According to r2SCAN+U, Cs2V2O5 (C2/m) has a nearest neighbours (V–O) of 1.66 Å and a nearest neighbours (Cs–O) of 3.03 Å. According to r2SCAN, EuGeF6 (Fm-3m) has an electron density of states mass of 0.33 m_e, an effective density of conduction states at 300 K of 4.8e+18 per cm³, a distance to the next conduction band of its spin of 2.77 eV, a distance to the conduction bottom of the other spin of 0.23 eV and a distance to the next valence band of its spin of 0.00 eV. At the r2SCAN+U level, Cu$_{6}$MnO$_{8}$ (Fm$\bar{3}$m, cubic) shows an elastic constant (C11) of 204 GPa, an elastic constant (C12) of 122 GPa and an elastic constant (C44) of 31.1 GPa. At the r2SCAN+rVV10 shifted to the HSE06 gap level, CoAl2Se4 (R-3m) shows a theoretical onset above band gap of 0.37 eV, an onset of direct absorption at 10 per μm of 3.19 eV, a direct absorption at 589 nm of 0.42 per μm and an efficiency of an ideal solar cell 0.5 μm thick by direct absorption of 15.9 %. According to HSE06, Fe$_{2}$Ge$_{3}$ (P$\bar{4}$c2, tetragonal) (remark: HSE06's gap comes out well under the semilocal one, so its electrons may have settled in another state) has a theoretical least direct gap of 0.41 eV. At the r2SCAN+rVV10 level, KLaMgBr6 (P-31c) shows a formation energy of -1.98 eV/atom. According to r2SCAN+U+rVV10, FrTi$_{2}$Cl$_{7}$ (P2$_{1}$/m, monoclinic) has a mean spins with what they induce (Ti) of 1 μB. According to r2SCAN, La2In2Ga (C2/m) has a states at the Fermi level of 0.61 per eV per atom. At the r2SCAN+rVV10 level, Cs$_{2}$CaZnAs$_{2}$ (Ibam, orthorhombic) shows a theoretical least direct gap of 1.50 eV. According to HSE06, Cs$_{2}$CaF$_{4}$ (I4/mmm, tetragonal) has a theoretical band gap of 8.19 eV. At the r2SCAN level, Ag$_{7}$MgF$_{12}$ (R$\bar{3}$, rhombohedral) shows a mean Bader charge (Ag) of 0.99 e, a mean Bader charge (Mg) of 1.78 e and a mean Bader charge (F) of -0.73 e. According to r2SCAN+rVV10, IrBi₃ (Im3̄) (remark: metallic, and in good metals electrons carry most of the heat) has a bulk over shear modulus of 1.87, a longitudinal sound speed of 3.58 km/s, a transverse sound speed of 2.00 km/s, a mean sound speed of 2.22 km/s, a Debye temperature of 217 K and a minimum lattice thermal conductivity of 0.45 W/(m K).